Calculated properties

trigonal Cr1 Np1 O6 Y1 (space group P$\bar{3}$1c) / r2SCAN+U / volume: 13.1 A^3/atom
trigonal Cd2 K2 O7 Si2 (space group P$\bar{3}$1m) / r2SCAN meta-GGA / average Bader charge of K: 0.85 e / average Bader charge of Cd: 1.36 e / average Bader charge of Si: 3.30 e / average Bader charge of O: -1.57 e
orthorhombic Be1 Na1 Sc1 Te3 (space group Cmcm) / r2SCAN+rVV10 / electron band mass: 0.59 mₑ
cubic Dy3 Ni6 Si2 (space group Im$\bar{3}$m) / r2SCAN meta-GGA / ⟨V$_{Bader}$⟩(Dy): 16.6 Å^3 / ⟨V$_{Bader}$⟩(Ni): 13.4 Å^3 / ⟨V$_{Bader}$⟩(Si): 16.4 Å^3